Computed values

formula & case & functional & remark & core-level Zn 2p3/2 binding-energy shift (relative to the substrate's own line) [eV] \\
\hline
hydroxylated wurtzite ZnO(0001) (5.6 bridging OH/nm²) & surface Zn atom (bonded to 4 O; 1.3 Å below the adsorbate-free surface's top heavy atom; one of 2 alike) beside intact adsorbed CO2, adsorption density 0.92 nm⁻² & HSE06 ΔSCF on r²SCAN+rVV10 geometries & the slab has an unscreened polarization field; the slab's own field lowers the top's lines by roughly 0.2 eV against the substrate's; a bond of the surface opens & 0.51 \\